DFT results

formula	symmetry	theory	cell volume per atom [Å³/atom]
Cu3CoAl2O6	P63/mcm	r2SCAN+U	9.9